{"formula": "HfO₄Rb₂", "sg": "Cmcm", "xc": "DFT (r2SCAN)", "cell volume per atom [Å³/atom]": 17.6}
{"formula": "In₄MgN₄O", "sg": "Imm2", "xc": "r2SCAN+rVV10", "bulk modulus B [GPa]": 136}
{"formula": "AlCsSb₄Sn₂Ti₉", "sg": "P-6m2", "xc": "r2SCAN+rVV10", "remark": "the magnetic order is undecided", "magnetic moment per atom [μB per atom]": 0.02}
{"formula": "L12 AlCu₃", "case": "dilute Ca dopant", "xc": "DFT (r2SCAN)", "solution energy of Ca on the Al site [eV]": 1.37, "solution energy of Ca on the Al site at saturation [eV]": 2.05, "ΔV per Ca-for-Al substitution [Å³]": 12.6, "Ca_Al–vacancy binding energy [eV]": 0.66}
{"formula": "Y3Os", "sg": "Pnma", "xc": "DFT (r2SCAN)", "magnetic moment per atom [μB per atom]": 0.00}
{"formula": "Ag₂O₄U", "sg": "Cmce", "xc": "DFT (r2SCAN)", "cell volume per atom [Å³/atom]": 14.7}
{"formula": "Cs₂GeTe₃", "sg": "C2/m", "xc": "hybrid DFT (HSE06)", "cell volume per atom [Å³/atom]": 48.3}
{"formula": "Sc3Ti3C5", "sg": "Cm", "case": "(10-1) surface", "xc": "DFT (r2SCAN)", "surface energy γ [J/m2]": 1.59}
{"formula": "germanium monosulfide (GeS)", "sg": "P6₃mc", "case": "(0001) face", "xc": "r2SCAN+rVV10", "surface energy γ [J/m2]": 0.09}
{"formula": "Ni7Pd3Au2", "sg": "P-1", "xc": "DFT (r2SCAN)", "remark": "the magnetic order is undecided", "maximum local moment m_max [μB]": 0.94, "magnetization [T]": 0.43, "modulus of the electron spin polarization P(EF) [%]": 63, "energy advantage of parallel spin alignment over the best alternative arrangement [meV per magnetic atom]": 2}
{"formula": "Be2B2O5", "sg": "C2/c", "xc": "DFT (r2SCAN)", "bulk modulus B [GPa]": 73}
{"formula": "vanadyl phosphate (VO(PO₄))", "sg": "P4₂/mbc", "xc": "DFT (r2SCAN)", "density [g/cm3]": 3.01, "formation energy with respect to competing phases [meV per atom]": 11, "cohesive energy per atom [eV per atom]": 5.60}
{"formula": "NaCuMgSnS4", "sg": "I-4", "xc": "HSE06+D3", "magnetic moment per atom [μB per atom]": 0.00}
{"formula": "FO₄TeV", "sg": "P2₁", "xc": "r2SCAN+rVV10", "magnetic moment per atom [μB per atom]": 0.00}
{"formula": "Ni₃SSe", "sg": "R3", "case": "(01-12) face", "xc": "DFT (r2SCAN)", "non-dissociative NH₃ adsorption energy with the r2SCAN functional [eV]": -1.02}
{"formula": "BCu₁₅Sb₄Te₂₀", "sg": "I-4", "xc": "DFT (r2SCAN)", "*H₂O adsorption energy ΔE from r2SCAN [eV]": -0.51, "*NH₃ adsorption energy ΔE from r2SCAN [eV]": -0.73, "r²SCAN relative adsorption energy ΔΔE_ads(H₂O − NH₃) [eV]": 0.22}